First-principles data

When LaYV2O6 (P-3m1) (spins alternating (0001) planes) is calculated with DFT-PBE (remark: doubtful: it includes the strain energy of another functional's geometry), the ΔE with respect to the FM-initialized state is -1.94 meV per V atom.
We ran DFT (r2SCAN) on hexagonal VTaSe4 (P-6m2) (spin-restricted) (remark: doubtful: it includes the strain energy of another functional's geometry) and found that its ΔE with respect to the FM-initialized state is 247.7 meV per V atom.
We ran WC on orthorhombic LiLaVAs2 (Pmmm) (antiferromagnetic order between adjacent (001) planes) (remark: doubtful: it includes the strain energy of another functional's geometry) and found that its ΔE with respect to the FM-initialized state is 27.26 meV per V atom.
When orthorhombic HfWV2O8 (Cmmm) (spin-restricted) is calculated with DFT (LDA) (remark: doubtful: it includes the strain energy of another functional's geometry), the ΔE with respect to the FM-initialized state is 132.0 meV per V atom.
When monoclinic HfVO4 (Pc) (spin-restricted) is calculated with DFT (r2SCAN) (remark: doubtful: it includes the strain energy of another functional's geometry), the ΔE with respect to the FM-initialized state is 442.4 meV per V atom.
When hexagonal HfVS4 (P-6m2) (antiferromagnetic order between adjacent (0001) planes) is calculated with vdW-DF-C09 (remark: doubtful: it includes the strain energy of another functional's geometry), the ΔE with respect to the FM-initialized state is 0.13 meV per V atom.
We ran rSCAN on tetragonal VNbO4 (P-42_1m) (antiferromagnetic order between adjacent (100) planes) (remark: doubtful: it includes the strain energy of another functional's geometry) and found that its ΔE with respect to the FM-initialized state is 233.5 meV per V atom.
When trigonal VSnS4 (P3m1) (spin-restricted) is calculated with LDA (VWN)+U (remark: doubtful: it includes the strain energy of another functional's geometry), the ΔE with respect to the FM-initialized state is 351.0 meV per V atom.
When hexagonal WVSe2Te2 (P-6m2) (spin-restricted) is calculated with DFT-PBEsol (remark: doubtful: it includes the strain energy of another functional's geometry), the ΔE with respect to the FM-initialized state is 16.38 meV per V atom.
We ran LAK on CrVO4-type PVO4 (spin-restricted) (remark: doubtful: it includes the strain energy of another functional's geometry) and found that its ΔE with respect to the FM-initialized state is 1428 meV per V atom.
When calcite-type VBO3 (spin-restricted) is calculated with DFT (r2SCAN) (remark: doubtful: it includes the strain energy of another functional's geometry), the ΔE with respect to the FM-initialized state is 1395 meV per V atom.
We ran DFT-PBEsol on hexagonal CsVI3 (P6_3/mmc) (spin-restricted) and found that its ΔE with respect to the FM-initialized state is 1021 meV per V atom.